Crystal	Space group	Method	Result
C9H7FN2O	P212121	r2SCAN+rVV10	calculated direct band gap 3.65 eV
ZrV3S6	P6_322	hybrid DFT (HSE06)	calculated direct band gap 1.10 eV
Cs2LiBiF6	Fm-3m	hybrid DFT (HSE06)	calculated direct band gap 6.84 eV; calculated E_gap with SO coupling 4.96 eV; calculated lowest direct bandgap including spin-orbit interaction 5.53 eV
CeIrH6	R-3m	hybrid DFT (HSE06)	calculated direct band gap 3.72 eV
Hg2SeO2F2	P2/c	hybrid DFT (HSE06)	calculated direct band gap 4.36 eV; calculated E_gap with SO coupling 4.36 eV; calculated lowest direct bandgap including spin-orbit interaction 4.38 eV
C3H10NO5P	P2_1/c	hybrid DFT (HSE06)	calculated direct band gap 6.74 eV; calculated E_gap with SO coupling 6.72 eV
Sr2VN3	Cmcm	DFT (r2SCAN)	calculated direct band gap 1.31 eV
BaSr3Bi4O12	P1	hybrid DFT (HSE06)	calculated direct band gap 1.99 eV; calculated E_gap with SO coupling 0.96 eV; calculated lowest direct bandgap including spin-orbit interaction 1.88 eV